formula  space group  system  method  electron mobility μn in the solar cell [cm2/V·s]  hole mobility in the cell [cm2/V·s]
AlCdSbSe  Cc  light: sun, lifetime: 1, gap: HSE06, bands: semilocal  AMSET (on r2SCAN's bands)  771.9  56.3
copper magnesium tin sulfide (Cu2MgSnS4)  I-42m  light: sun, lifetime: 1, gap: G0W0, bands: semilocal  AMSET (on r2SCAN's bands)  516.9  41.5
Mg2SeTe  P-4m2  light: 405, lifetime: 1, gap: HSE06, bands: semilocal  AMSET (on r2SCAN's bands)  154.5  27.0
TeS7  P21  light: 450, lifetime: 1, gap: G0W0, bands: semilocal  AMSET (on r2SCAN's bands)  22.3  12.7
NaGaAl2As2Se2  P-4m2  light: 520, lifetime: 1, gap: HSE06, bands: semilocal  AMSET (on r2SCAN's bands)  283.9  19.0
AsNSr3  Pnma  light: sun, lifetime: 1, gap: HSE06, bands: semilocal  AMSET (on r2SCAN's bands)  29.8  9.3
GeMg2P4Sn  Pc  light: 450, lifetime: 1, gap: HSE06, bands: semilocal  AMSET (on r2SCAN's bands)  104.2  136.0
As2BaGaLiO5Sc2Sr2  I-4m2  light: sun, lifetime: 1, gap: HSE06, bands: semilocal  AMSET (on r2SCAN's bands)  35.4  14.4